DFT results

r2SCAN+rVV10 run on (100) facet of LiF, ligand transfer F* + Zn(acac)2 → acac* + ZnF(acac), which hands acac to a top Li atom (originally bonded to 5 F), 1.18 nm² surface cell (remark: the ligand ends on another atom) finished: final-state O-Li distance between the intended bonding atoms = 3.24 Å